Calculated properties

| compound | space group | system | functional | mean atomic volume [Å3/atom] |
|---|---|---|---|---|
| VTaNb2N4 | P-6m2, No. 187 | ordering with P-6m2 symmetry, 18% of pairs unlike | DFT (r2SCAN) | 10 |